Calculated properties

With transition-state theory on HSE06-D3(BJ)//r2SCAN+rVV10, we obtain for the reaction Ru(tmm)(CO)3 → Ru(tmm)(CO)2* + CO (Ru(tmm)(CO)3 = tricarbonyl(trimethylenemethane)ruthenium) at a full inhibitor layer of benzotriazole (bound by benzotriazole + OH* → C6H4N3* + H2O; 2.1 per nm²), less one molecule per cell, on non-crystalline SiO2 with 4.1 surface OH groups per square nanometer (lateral cell area 1.45 nm², under 10 Pa of gas) (remark: not checked against measurements; a lower path may exist; from a constrained structure, not a true saddle; one patch of a glass that a learned potential made; the reference layer relaxed to a lower form; the slab has a lower form; with estimated vibrations) a lg(k/s⁻¹) for the reaction starting from the adsorbed state, 250 °C of -8.9.